First-principles data

Compound & Space group & Case & Method & Remark & Result \\
\hline
aqueous cleavage of the Si-As bond of Si(OH)3-AsH2 (a cluster model of arsenic-doped silicon) by HF2⁻ & - & extra explicit waters: 3, etchant: 1 M, mechanism: associative & ωB97M-V/SMD//B3LYP-D4 & this method missed its lab check & gas-phase electronic part of the Gibbs energy barrier at 25 °C -56.7 kJ/mol; continuum solvation part of the Gibbs energy barrier at 25 °C 58.5 kJ/mol; zero-point part of the Gibbs energy barrier at 25 °C 9.0 kJ/mol; thermal enthalpy part of the Gibbs energy barrier at 25 °C 2.4 kJ/mol; entropic (-TΔS) part of the Gibbs energy barrier at 25 °C 45.0 kJ/mol \\
InP (indium monophosphide) & - & interstitial Cr & r2SCAN+rVV10 with HSE06 band edges & a lower state may be missing; less sure for a partly filled d or f shell; a charge may not be stable & transition level above valence band (+2/+1) 0.17 eV; transition level below conduction band (+2/+1) 1.24 eV \\
a 2-atom W cluster on TiN(111), with a full layer of O in the places of the next N & - & lowest form found, unreacted with the surface & PBEsol & the same calculation in r2SCAN+rVV10 missed its lab check; rests on an intact structure that is metastable against reacting with the surface; an idealized termination & binding energy per atom against isolated adatoms (positive if bound) -0.24 eV; energy to detach one atom as an isolated adatom -0.47 eV; energy per atom relative to the bulk metal 4.34 eV; binding energy per atom against free atoms (positive if bound) 4.81 eV \\
aqueous acid attack by H$_{3}$O⁺ on cluster-modeled Ga$_{2}$O$_{3}$ (GaF$_{2}$(H$_{2}$O)-OGa(OH)$_{2}$(H$_{2}$O)) with hydrolytic Ga-O bond rupture & - & microsolvated by 3 additional H2O, c(etchant) = 1 mol/L, bond hydrolysis & ωB97M-V/SMD//B3LYP-D4 & this method missed its lab check; includes the metal's uptake of water; the metal may hold too few waters; forms with a further bridge, which can be much lower, were left out & Gibbs energy of the reactant complex relative to the separated reactants (25 °C) -29.0 kJ/mol; Gibbs energy of the transition state relative to the separated reactants (Ga-O breaks, 25 °C) 12.8 kJ/mol; Gibbs energy of the product complex relative to the separated reactants (25 °C) -1.4 kJ/mol \\
amorphous Si$_{3}$N$_{4}$ surface terminated with 4.3 NH$_{2}$ and 4.3 NH groups per nm² & - & band of the bend of NH bonded to two Si (the 2nd highest in wavenumber of 3 such; 3 modes per cell), in-plane cell area of 1.2 nm² & r2SCAN+rVV10 & not checked against measurements; one small patch, and a learned potential made the glass & infrared intensity (per cell, field normal to the surface) 26 km/mol \\
a-SiO$_{2}$ (4.1 OH/nm²) & - & trichloro(cyclopentadienyl)hafnium adsorbed on a full inhibitor layer of acetic acid (bound by AcOH + OH* → C2H3O2* + H2O; 3.4 per nm²), A = 1.45 nm² per cell & HSE06-D3(BJ)//r2SCAN+rVV10 & not checked against measurements; one patch of a glass that a learned potential made; the slab has a lower form & molecular adsorption energy (negative if bound) -0.99 eV \\
the gas-phase dissociative ionization e⁻ + SiClI2 → SiI2⁺ + Cl + 2 e⁻ & - & - & PBE0-D3(BJ)//ωB97X-D3(BJ) & not checked against measurements & thermochemical threshold energy at 0 K 11.66 eV \\
bare TiN(100) substrate compared with an amorphous Si$_{3}$N$_{4}$ substrate exposing 4.3 NH$_{2}$ and 4.3 NH sites per nm² & - & initial uptake of tricarbonyl(trimethylenemethane)ruthenium after the inhibitor aniline (100 Pa; a layer with a one-molecule gap in each cell wherever it stays), partial pressure of the precursor: 10 Pa & transition-state theory on rev-vdW-DF2//r2SCAN+rVV10 (no better than guessing on published processes) & this method missed its lab check on sticking probabilities; first steps on ideal surfaces, not a film's selectivity; one patch of a glass that a learned potential made; the limits are for a further step that takes 1 s or no time; the slab has a lower form; this approach missed its lab check on selectivity; uptake on TiN(100) is rough & lower limit of log10 of the uptake rate on TiN(100) over that on Si3N4 (150 °C) -12.4; lower limit of log10 of the uptake rate on TiN(100) over that on Si3N4 (250 °C) -12.5; lower limit of log10 of the uptake rate on TiN(100) over that on Si3N4 (350 °C) -12.6; upper limit of log10 of the uptake rate on TiN(100) over that on Si3N4 (150 °C) 1.0; upper limit of log10 of the uptake rate on TiN(100) over that on Si3N4 (250 °C) 1.8; upper limit of log10 of the uptake rate on TiN(100) over that on Si3N4 (350 °C) 1.2 \\
antiparallel HfS$_{2}$/ZrS$_{2}$ heterobilayer with AbC AcB stacking (HfS$_{2}$ on top) & - & sites labeled bottom to top, uppercase for anions and lowercase for cations, strained to the same lattice parameter & LDA & not checked against measurements & interlayer spacing between the facing atomic planes 2.861 Å; electrostatic potential step (vacuum above minus below) 96.1 mV; interlayer shear mode of rigid layers 15.3 cm-1; interlayer breathing mode of rigid layers 37.9 cm-1 \\
hexagonal La2O3 & P-3m1 & Zn migration by the vacancy mechanism, path: the lowest for long-range travel within one plane, on La's site, paired with a vacancy of La, charge -4 & r2SCAN & the pair may not be bound; a rival form or path lies close; not checked against measurements & migration barrier at a hydrostatic volume change of -1.5% 1.441 eV; migration barrier at +2% biaxial strain in the (001) plane 1.508 eV; migration barrier at -1% strain under uniaxial stress along [100] in the most favourable orientation 1.336 eV; migration barrier at +1% strain under uniaxial stress along [100] in the most favourable orientation 1.381 eV \\
gas-phase dissociative electron attachment e⁻ + Zn(CH2SiMe3)Cl → Zn(CH2SiMe3)⁻ + Cl & - & - & PBE0-D3(BJ)//ωB97X-D3(BJ) & not checked against measurements & thermochemical threshold energy at 0 K 3.59 eV \\
amorphous In-Zn oxide (In:Zn = 1:1) & - & Zn atom (neighbours O at 1.90, 1.93, 1.94 and 2.05 Å; nearest metal Zn at 2.81 Å; 3.14 Å from the defect) at interstitial H (charge +1; as a hydroxyl; nearest metals Zn at 2.3 Å, Zn at 2.5 Å, In at 2.7 Å, Zn at 2.7 Å and In at 2.9 Å) & r2SCAN & such values missed their lab check; a learned potential made the glass; includes a lasting rearrangement of the glass & quadrupole coupling C_Q of ⁶⁷Zn 26.8 MHz; field-gradient asymmetry η 0.58 \\